When IrInSn2 [Cmcm] is calculated with DFT (r2SCAN), the Ir 5d orbital occupancy per atom is 8.1, the mean energy of the filled iridium 5d states measured from the Fermi level is -3.33 eV, the In 5s orbital occupancy per atom is 1.3, the mean energy of the filled indium 5s states measured from the Fermi level is -5.57 eV, the In 5p orbital occupancy per atom is 1.8 and the mean energy of the filled indium 5p states measured from the Fermi level is -4.73 eV.
When NiRh3As2 [Ibam] is calculated with DFT (r2SCAN), the Ni 3d orbital occupancy per atom is 8.9, the mean energy of the filled nickel 3d states measured from the Fermi level is -2.00 eV, the Rh 4d orbital occupancy per atom is 8.3, the mean energy of the filled rhodium 4d states measured from the Fermi level is -2.51 eV, the As 4s orbital occupancy per atom is 1.5 and the mean energy of the filled arsenic 4s states measured from the Fermi level is -12.63 eV.
We ran DFT (r2SCAN) on Al7AgCa2 [P-4m2, No. 115] and found that its Ag 4d orbital occupancy per atom is 9.7, its mean energy of the filled silver 4d states measured from the Fermi level is -5.60 eV, its Al 3p orbital occupancy per atom is 2.5 and its mean energy of the filled aluminum 3p states measured from the Fermi level is -3.07 eV.
When BiSiTe3 [P-31m, No. 162] is calculated with r2SCAN+rVV10, the Bi 6s orbital occupancy per atom is 2.0, the occupied Bi 6s band center relative to the valence band maximum is -10.89 eV, the Bi 6p orbital occupancy per atom is 2.6, the Si 3p orbital occupancy per atom is 2.6, the Te 5s orbital occupancy per atom is 1.8 and the occupied Te 5s band center relative to the valence band maximum is -11.02 eV.
When Pd2NbGe3 [Pmc21, No. 26] is calculated with DFT (r2SCAN), the Nb 4d orbital occupancy per atom is 4.5, the mean energy of the filled niobium 4d states measured from the Fermi level is -2.25 eV, the Pd 4d orbital occupancy per atom is 9.2, the mean energy of the filled palladium 4d states measured from the Fermi level is -3.58 eV, the Ge 4s orbital occupancy per atom is 1.4 and the mean energy of the filled germanium 4s states measured from the Fermi level is -8.70 eV.
We ran r2SCAN+rVV10 on C7H6Cl2O3S [P-1, No. 2] and found that its C 2p orbital occupancy per atom is 2.5, its occupied C 2p band center relative to the valence band maximum is -5.78 eV, its H 1s orbital occupancy per atom is 0.6, its occupied H 1s band center relative to the valence band maximum is -6.30 eV, its O 2p orbital occupancy per atom is 4.6 and its occupied O 2p band center relative to the valence band maximum is -4.78 eV.
When Fr3TlAs [Cmcm] is calculated with r2SCAN+rVV10, the Tl 6s orbital occupancy per atom is 1.6, the mean energy of the filled thallium 6s states measured from the Fermi level is -6.21 eV, the Tl 6p orbital occupancy per atom is 1.9, the As 4s orbital occupancy per atom is 1.8, the mean energy of the filled arsenic 4s states measured from the Fermi level is -9.68 eV and the As 4p orbital occupancy per atom is 4.4.
When C4H4AgF4N2NbO [Cmce, No. 64] is calculated with r2SCAN+rVV10, the F 2p orbital occupancy per atom is 5.5 and the occupied F 2p band center relative to the valence band maximum is -4.88 eV.
We ran DFT (r2SCAN) on RbYS2O8 [P-3, No. 147] and found that its O 2p orbital occupancy per atom is 4.9 and its occupied O 2p band center relative to the valence band maximum is -2.53 eV.
We ran DFT (r2SCAN) on IrNi3La2As4 [P-4m2, No. 115] and found that its La 5d orbital occupancy per atom is 2.3, its La 4f orbital occupancy per atom is 0.2, its mean energy of the filled lanthanum 4f states measured from the Fermi level is -2.08 eV, its Ni 3d orbital occupancy per atom is 8.8, its mean energy of the filled nickel 3d states measured from the Fermi level is -2.42 eV and its Ir 5d orbital occupancy per atom is 8.0.
We ran DFT (r2SCAN) on ZnCr4GeN2 [P-6m2, No. 187] and found that its Cr 3d orbital occupancy per atom is 4.8, its mean energy of the filled chromium 3d states measured from the Fermi level is -2.61 eV, its Zn 3d orbital occupancy per atom is 10, its mean energy of the filled zinc 3d states measured from the Fermi level is -7.09 eV, its Ge 4s orbital occupancy per atom is 1.4 and its mean energy of the filled germanium 4s states measured from the Fermi level is -9.47 eV.
We ran r2SCAN+rVV10 on La7C3I10 [P-1, No. 2] and found that its La 5d orbital occupancy per atom is 2.0, its La 4f orbital occupancy per atom is 0.2, its mean energy of the filled lanthanum 4f states measured from the Fermi level is -2.89 eV, its C 2p orbital occupancy per atom is 3.0, its I 5p orbital occupancy per atom is 5.2 and its mean energy of the filled iodine 5p states measured from the Fermi level is -4.35 eV.
We ran DFT (r2SCAN) on Sc2Y5La4 [C2/m, No. 12] and found that its La 5d orbital occupancy per atom is 2.5, its mean energy of the filled lanthanum 5d states measured from the Fermi level is -0.99 eV, its La 4f orbital occupancy per atom is 0.1, its mean energy of the filled lanthanum 4f states measured from the Fermi level is -0.53 eV, its Y 4d orbital occupancy per atom is 1.9 and its mean energy of the filled yttrium 4d states measured from the Fermi level is -0.88 eV.
We ran r2SCAN+rVV10 on MgCs2I3Br [Immm, No. 71] and found that its Cs 5p orbital occupancy per atom is 6.0, its occupied Cs 5p band center relative to the valence band maximum is -6.98 eV, its I 5p orbital occupancy per atom is 5.7, its occupied I 5p band center relative to the valence band maximum is -0.87 eV, its Br 4p orbital occupancy per atom is 5.8 and its occupied Br 4p band center relative to the valence band maximum is -1.70 eV.
We ran DFT (r2SCAN) on Zr9Mo4S [P63/mmc] and found that its Zr 4d orbital occupancy per atom is 3.0, its mean energy of the filled zirconium 4d states measured from the Fermi level is -1.67 eV, its Mo 4d orbital occupancy per atom is 5.3, its mean energy of the filled molybdenum 4d states measured from the Fermi level is -2.16 eV, its S 3p orbital occupancy per atom is 4.5 and its mean energy of the filled sulfur 3p states measured from the Fermi level is -6.02 eV.
When Al5Zr3 [Cmcm, No. 63] is calculated with DFT (r2SCAN), the Zr 4d orbital occupancy per atom is 3.3, the mean energy of the filled zirconium 4d states measured from the Fermi level is -1.87 eV, the Al 3p orbital occupancy per atom is 2.2 and the mean energy of the filled aluminum 3p states measured from the Fermi level is -3.03 eV.
When RhSb2O6 [P42/mnm, No. 136] is calculated with DFT (r2SCAN), the O 2p orbital occupancy per atom is 4.9 and the mean energy of the filled oxygen 2p states measured from the Fermi level is -5.84 eV.
When SrSiN2 [P21/c, No. 14] is calculated with DFT (r2SCAN), the Si 3p orbital occupancy per atom is 1.1, the occupied Si 3p band center relative to the valence band maximum is -4.41 eV, the N 2p orbital occupancy per atom is 4.6 and the occupied N 2p band center relative to the valence band maximum is -2.66 eV.
When Zn17MgY [R3m, No. 160] is calculated with DFT (r2SCAN), the Y 4d orbital occupancy per atom is 3.2, the mean energy of the filled yttrium 4d states measured from the Fermi level is -2.16 eV, the Zn 3d orbital occupancy per atom is 10 and the mean energy of the filled zinc 3d states measured from the Fermi level is -7.92 eV.
We ran DFT (r2SCAN) on ordered Sr0.5Ca0.5Cu2Al [P-6m2, No. 187] and found that its Cu 3d orbital occupancy per atom is 9.8, its mean energy of the filled copper 3d states measured from the Fermi level is -3.32 eV, its Al 3p orbital occupancy per atom is 3.1 and its mean energy of the filled aluminum 3p states measured from the Fermi level is -2.48 eV.
We ran DFT (r2SCAN) on Al [P-62m] and found that its Al 3p orbital occupancy per atom is 2.0 and its mean energy of the filled aluminum 3p states measured from the Fermi level is -4.50 eV.
We ran DFT (r2SCAN) on Al4Pd3NiY2 [P-4m2, No. 115] and found that its Al 3p orbital occupancy per atom is 2.3 and its mean energy of the filled aluminum 3p states measured from the Fermi level is -2.89 eV.
We ran DFT (r2SCAN) on RuMg23Y6 [Fm-3m, No. 225] and found that its Y 4d orbital occupancy per atom is 2.4, its mean energy of the filled yttrium 4d states measured from the Fermi level is -1.41 eV, its Ru 4d orbital occupancy per atom is 7.5 and its mean energy of the filled ruthenium 4d states measured from the Fermi level is -2.19 eV.
When GaRhSc2 [P4/mmm, No. 123] is calculated with DFT (r2SCAN), the Ga 4p orbital occupancy per atom is 2.6 and the mean energy of the filled gallium 4p states measured from the Fermi level is -2.55 eV.
When BiY2O5 [P21/c, No. 14] is calculated with DFT (r2SCAN), the O 2p orbital occupancy per atom is 4.9 and the mean energy of the filled oxygen 2p states measured from the Fermi level is -2.54 eV.
We ran DFT (r2SCAN) on SnGa2Ta5 [I4/mcm, No. 140] and found that its Sn 5s orbital occupancy per atom is 1.2, its mean energy of the filled tin 5s states measured from the Fermi level is -8.64 eV, its Sn 5p orbital occupancy per atom is 2.9 and its mean energy of the filled tin 5p states measured from the Fermi level is -3.53 eV.
We ran DFT (r2SCAN) on Nb12IrGa3 [Pmmm] and found that its Ga 4p orbital occupancy per atom is 2.3 and its mean energy of the filled gallium 4p states measured from the Fermi level is -2.74 eV.
We ran DFT (r2SCAN) on Cs2S2O7 (caesium disulfate) [C2/c, No. 15] and found that its Cs 5p orbital occupancy per atom is 6.0, its occupied Cs 5p band center relative to the valence band maximum is -5.54 eV, its S 3p orbital occupancy per atom is 1.3, its occupied S 3p band center relative to the valence band maximum is -6.00 eV, its O 2p orbital occupancy per atom is 4.9 and its occupied O 2p band center relative to the valence band maximum is -2.61 eV.
We ran DFT (r2SCAN) on Lu3IrO7 [P21/m] and found that its O 2p orbital occupancy per atom is 4.9 and its occupied O 2p band center relative to the valence band maximum is -3.24 eV.
When CeSb3S6 [P21/m, No. 11] is calculated with r2SCAN+rVV10, the Ce 5d orbital occupancy per atom is 1.8, the Ce 4f orbital occupancy per atom is 1.2, the occupied Ce 4f band center relative to the valence band maximum is -0.38 eV, the Sb 5s orbital occupancy per atom is 1.9, the occupied Sb 5s band center relative to the valence band maximum is -9.27 eV and the Sb 5p orbital occupancy per atom is 2.4.
We ran r2SCAN+rVV10 on PuSn2I6 [C2/m] and found that its I 5p orbital occupancy per atom is 5.2 and its mean energy of the filled iodine 5p states measured from the Fermi level is -4.50 eV.
When Ag6AlSn [P4/mmm] is calculated with DFT (r2SCAN), the Sn 5p orbital occupancy per atom is 3.2 and the mean energy of the filled tin 5p states measured from the Fermi level is -3.30 eV.